First-principles data

## Y6Si2SbTe3 [P-1], neutral Si-site vacancy, 36-atom supercell, referenced to the pure elements
PET-OMat-S (machine-learned potential) results
defect formation energy: 2.3 eV

## AcOCl [P4/nmm], neutral O-site vacancy, 24-atom supercell, referenced to the pure elements
r²SCAN results
defect formation energy: 7.1 eV

## GaB5P6 [P3m1]
GGA-PBEsol results
N(E) within ~0.4 eV of EF: 0.110 states/eV per atom
GH: 112.4 GPa
isotropic Young's modulus in the Voigt–Reuss–Hill (VRH) scheme: 266.7 GPa
elastic stiffness constant C11: 279.1 GPa
elastic stiffness constant C12: 69.58 GPa
elastic stiffness constant C13: 46.35 GPa

## La3In2Ga2 [C2/m]
GGA-PBEsol results
heat of formation: -0.6 eV per atom